- NH2 adsorbed on the Mo(321) surface with 2.4 preadsorbed Cp ligands per nm², slab area 1.67 × 10⁻¹⁴ cm² per cell: rev-vdW-DF2 (remark: this method missed its lab check on clean surfaces; the layer rearranges into a lower form than its reference) formation energy (reference species: NH3(g), H2(g)) -1.39 eV